DFT results

* orthorhombic ordered SnS0.5Te0.5 [Pmc21], Cl substituting for Te, substituted fraction x = 1/8: r2SCAN meta-GGA ΔE_sub -0.3 eV
* orthorhombic phosphorus pentabromide [Pbcm], neutral vacant Br site (site 1 of 4), 48-atom host supercell, Br-rich regime: optB86b-vdW (remark: doubtful: it includes the strain energy of another functional's geometry) formation energy E_f 1.8 eV
* monoclinic ordered Hf0.5Ti0.5S2 [P21], (100) slab, 11.6 Å slab: DFT (PBEsol) specific surface energy 0.6 J/m²
* rhombohedral AsHgP [R3m], (11-20) slab, 5.1 Å slab: DFT-LDA electron affinity (EA) 4.2 eV
* hexagonal Co12Mo2TaTi [P-6m2], neutral Ti on the Mo site, calculated in a cell of 48 atoms: r2SCAN meta-GGA DOS within ~0.4 eV of E_F 0.878 states/eV per atom
* orthorhombic Hf2IrPd [Cmcm], (010) slab, 9.6 Å slab: DFT (PBEsol) calculated band gap E_g 0.0 eV
* La2Zn4Ga3Sn [C222], Sr substituting for La, 1 in 6: SOGGA (remark: doubtful: it includes the strain energy of another functional's geometry) ΔE_sub 0.8 eV
* orthorhombic ordered Ga0.2Al0.8P0.4As0.6 [Imm2], neutral vacant P site (next to 4 Al), 30-atom host supercell, chemical potentials taken from the elemental phases: r2SCAN meta-GGA formation energy E_f 4.7 eV
* cubic OsRuSiTi [F-43m]: WC (remark: doubtful: it includes the strain energy of another functional's geometry) TiRu2Si–TiOs2Si mixing energy (Fm-3m endmembers as reference) -1.212 meV/atom
* monoclinic ordered Rb2KAs0.5P0.5 [C2/m]: HSE06 hybrid DFT density 2.738 g cm⁻³, mean nearest-neighbour distance 3.467 Å, a 23.82 Å, b-axis length 5.841 Å, lattice parameter c 10.13 Å, lattice parameter β (conventional cell) 115.2 deg
* orthorhombic germanium monoxide [Pmn21], atomically thin sheet, 4L: DFT-LDA electron affinity (EA) 3.8 eV
* FrZnAs [P-6m2]: HSE06 hybrid DFT V/N 32 Å^3/atom
* orthorhombic Pt4Ti [Imma]: PET-OMat-S (machine-learned potential) lowest zone-center optical phonon frequency (negative if imaginary) 52.17 cm^-1
* orthorhombic ordered Ga0.75Al0.25As0.875Sb0.125 [Pmm2], neutral vacant Ga site (site 3 of 3), calculated in a cell of 32 atoms: DFT-LDA calculated largest eigenvalue gap in the neighborhood of the Fermi level 0.268 eV, calculated energy separation between the highest filled and lowest empty states 0.000 eV
* triclinic CaF12Sb2 [P-1], atomically thin sheet, 1 monolayer: HSE06+D3 calculated band gap E_g 7.6 eV
* monoclinic Li2S4ThTl2 [C2/m], neutral vacant Tl site, 36-atom host supercell, chemical potentials taken from the elemental phases: r2SCAN+SOC (remark: doubtful: it includes the strain energy of another functional's geometry) formation energy E_f 1.8 eV